Cd3PI2Cl (space group Pm) / r2SCAN+rVV10 / net magnetic moment μ: 0.00 μB per atom
G-phase Ta$_6$Fe$_{16}$Si$_7$ / r²SCAN / D$_{calc}$: 9.94 g cm⁻³ / energy above the convex hull of competing phases: 54 meV per atom / cohesive energy of the solid: 5.66 eV/atom / DOS(E$_F$): 0.55 per eV per atom
tetragonal Ce$_2$Ni$_3$ZnSi$_4$ (space group P$\bar{4}$m2, no. 115) / r²SCAN / D$_{calc}$: 6.63 g cm⁻³ / energy above the convex hull of competing phases: 22 meV per atom / cohesive energy of the solid: 4.94 eV/atom / DOS(E$_F$): 0.70 per eV per atom
trigonal TbAlSi$_2$ (space group P$\bar{3}$m1, no. 164) / r²SCAN / V/N: 19.6 A^3/atom
monoclinic La$_3$Re$_2$O$_{10}$ (space group C2/m, no. 12) / r²SCAN / D$_{calc}$: 7.87 g cm⁻³ / energy above the convex hull of competing phases: -24 meV per atom / cohesive energy of the solid: 6.54 eV/atom
orthorhombic Sc$_5$Rh$_4$Si$_6$ (space group Immm, no. 71) / r2SCAN+rVV10 / net magnetic moment μ: 0.00 μB per atom
orthorhombic K$_2$PbIn$_2$O$_6$ (space group Cmcm, no. 63) / DD-RSH-CAM with spin-orbit coupling / calculated energy band gap: 4.59 eV
tetragonal ScPt$_6$Sn (space group P4/mmm, no. 123) / r²SCAN / modulus of rigidity: 79 GPa / elastic modulus: 211 GPa
cubic HfNiBi (space group F$\bar{4}$3m, no. 216) / r²SCAN / net magnetic moment μ: 0.00 μB per atom
BaCu2As2 (space group I4/mmm) / phonons alone in r2SCAN, at 300 K / electronic mean free path ℓ at T = 300 K calculated with r²SCAN: 3.9 nm
LiCu3Ge (space group P21/m) / r²SCAN / ΔE$_f$: -0.10 eV/atom
tetragonal NiGa$_5$ (space group I4/mcm, no. 140) / GGA-PBEsol / ΔE$_f$: -0.21 eV/atom